Simulation summary

| Formula | Case | Method | Remark | Result |
|---|---|---|---|---|
| amorphous InGaO_x (In/Ga = 1/2) | Ga atom (bonded to 5 O; 3.87 Å from the defect) at an O vacancy (charge 0; the missing O was bonded to 2 In and 1 Ga; nearest metals Ga at 1.6 Å, In at 1.9 Å, In at 2.4 Å, Ga at 3.0 Å and Ga at 3.4 Å) | HSE06 on r²SCAN geometries | such values missed their lab check; a learned potential made the glass | C_Q(⁷¹Ga) -16.3 MHz |
| free pair of neutral lithium and rhenium atoms | lowest-lying state found, unrestricted orbitals | scalar-relativistic PBE0 | unlike r2SCAN's | excess of α over β electrons at an interatomic distance of 0.9 Å 2; excess of α over β electrons at an interatomic distance of 1 Å 2; excess of α over β electrons at an interatomic distance of 1.5 Å 4 |